Simulation summary

| compound | space group | system | theory | remark | result |
|---|---|---|---|---|---|
| SiMe3(NHSiMe3) adsorbed on bare RuO2(110) | - | coverage 0.85 per nm², intact | rev-vdW-DF2 | the same calculation in r2SCAN+rVV10 missed its lab check | adsorption energy E_ads (negative = exothermic) -2.11 eV |
| gas-phase dissociative electron attachment e⁻ + Ti(NCO)(OMe)3 → Ti(NCO)(OMe)2 + OCH3⁻ | - | - | PBE0-D3(BJ)//ωB97X-D3(BJ) | not checked against measurements | thermodynamic energy threshold E_thr at 0 K 2.49 eV |
| ruthenium | P63/mmc | P_i, under 1 bar of P2, if no compound forms | r2SCAN+rVV10 on rescaled r2SCAN geometries | not checked against measurements; the small cell strains the interstitial, raising its energy | log₁₀ ceq (dissolved P atoms per host atom, T = 100 °C) -37.5; log₁₀ ceq (dissolved P atoms per host atom, T = 400 °C) -23.1; log₁₀ ceq (dissolved P atoms per host atom, T = 800 °C) -16.4 |
| AuCu3-type YSn3 | - | r2SCAN structure | HSE | - | areal ballistic conductance for transport normal to the (001) plane 0.840 ×10¹⁵ S/m²; areal ballistic conductance for transport normal to the (110) plane 0.810 ×10¹⁵ S/m²; areal ballistic conductance for transport normal to the (111) plane 0.804 ×10¹⁵ S/m² |
| amorphous SiO2 with 4.1 OH/nm² | - | Mo(CO)6 adsorbed on a full inhibitor layer of 1,3-dimethylimidazol-2-ylidene (bound by IMe + H* → C5H9N2*; 0.7 per nm²), 1.45 nm² cell | transition-state theory on rev-vdW-DF2//r2SCAN+rVV10 | not checked against measurements; one patch of a glass that a learned potential made; the slab has a lower form; with estimated vibrations | Arrhenius activation energy for molecular desorption (250 °C) 0.41 eV; log10 of the molecular desorption rate constant in s⁻¹ at 150 °C 11.5; log10 of the molecular desorption rate constant in s⁻¹ at 250 °C 12.5; log10 of the molecular desorption rate constant in s⁻¹ at 350 °C 13.1 |
| silicon | - | (Se_Si–F_i) defect complex, charge +1, atom: Se with 6 Si at 2.40 to 3.04 Å and 1 F at 2.49 Å, part of the defect | HSE06 ΔSCF on r2SCAN geometries | such values missed their lab check, which had only other elements; one k-point can split like atoms by about 0.3 eV; less sure, as charge may have moved towards the hole | Se 3d XPS chemical shift vs. Se on the Si site (q = 0) 0.13 eV |
| H atom transfer from adsorbed SiH2N(CH3)2 to the Si-terminated NiSi2(111) surface, leaving SiHN(CH3)2* | - | - | rev-vdW-DF2 | - | d(Si–H) at the transition state for the bond being cleaved 1.67 Å; ν‡ (magnitude of the imaginary frequency, fixed slab) 249 cm^-1; net Bader charge of the adsorbate at the transition state -0.21 e; zero-point energy contribution to the forward activation barrier -0.09 eV |
| Mg and Ti co-doped wurtzite Al0.67Sc0.33N (8.33% and 8.33% of cation sites, respectively) | - | stress-free, one quasi-random Al24Sc16Ti4Mg4N48 cell, uniform polarization reversal through the layered hexagonal structure | r2SCAN+rVV10 | - | mean anion–cation relative displacement 0.917 Å; effective charge of an anion over its travel -3.10 e |
| gas-phase dissociative electron attachment e⁻ + Ta(NtBu)H3 → TaH3 + NtBu⁻ | - | - | ωB97M-V//ωB97X-D3(BJ) | not checked against measurements | thermodynamic energy threshold E_thr at 0 K 6.23 eV |
| yttrium nickel borocarbide | I4/mmm | r2SCAN structure | GGA-PBEsol | - | mean Fermi velocity vF 4.33 ×10⁵ m/s |
| disilicon dinitride oxide | Cmc21 | (B_Si–H_i) defect complex, charge +1, spin 1/2, about C1 symmetry, nucleus: Si with 1 O at 1.61 Å and 3 N at 1.69 to 1.80 Å, 1.8 Å from the atom with the most spin | HSE | the isotropic part lacks core polarization | isotropic HFCC of ²⁹Si 23.9 MHz; ²⁹Si anisotropic hyperfine parameter b (with A∥ = a + 2b) -0.22 MHz |
| α-AlF3(01-12), five-coordinated site | - | ligand transfer F* + BCl3 → Cl* + BFCl2, which hands Cl to a top Al atom (originally bonded to 5 F), 1.92 nm² cell | ωB97M-V//r2SCAN+rVV10 | not checked against measurements; the ligand ends on another atom | ΔE (separated reactants → separated products) -0.30 eV; product desorption energy 0.33 eV |
| wurtzite AlN | P63mc | Hf on Al's site, charge +1, atom: Al with 4 N at 1.88 to 1.96 Å, 4.9 Å from the defect | HSE06 ΔSCF on r2SCAN geometries | such values missed their lab check, which had only other elements | Al 2p BE shift vs. pristine crystal 0.58 eV |
| rhodium | Fm-3m | in biaxial tension in (100), equal strains in the plane, free along its normal | r²SCAN | run without spin, though a magnetic state lies lower at the highest stress | lowest phonon frequency at 4% biaxial strain (small-supercell wavevectors, translational modes excluded, negative if imaginary) 2.47 THz; lowest phonon frequency at 6% biaxial strain (small-supercell wavevectors, translational modes excluded, negative if imaginary) 1.51 THz |
| second transition state in the aqueous oxidation of the Si-Si bond of SiH2(OH)-SiH2BH3⁻ (a cluster model of boron-doped silicon) by H2O2 | - | 3 further explicit waters, etchant at 1 mol/L, multistep oxidation; at this point: Si-O forms, Si-Si breaks, O-O breaks and 3 H transfers | ωB97M-V/SMD//B3LYP-D4 | - | Wiberg bond index (WBI) for the Si-Si bond to the departing group 0.76; intrinsic atomic orbital (IAO) charge on the Si center 0.95 e; net atomic charge of the leaving Si from IAO population analysis 0.33 e |
| surface reaction SiO(ads) → O(ads) + Si(ads) on Ir(211) | - | - | harmonic transition-state theory on optB88-vdW//rev-vdW-DF2 | the same calculation in rev-vdW-DF2 missed its lab check on barriers; the saddle has no imaginary mode on a rigid slab | base-10 logarithm of the forward reaction rate constant in s⁻¹ at 200 °C -0.4; base-10 logarithm of the forward reaction rate constant in s⁻¹ at 300 °C 1.9; base-10 logarithm of the forward reaction rate constant in s⁻¹ at 400 °C 3.6; lg(k_rev/s⁻¹) at 300 °C, site-normalised, unit coverages 2.1; log10 of the reaction probability per gas-surface collision at 300 °C 0.0 |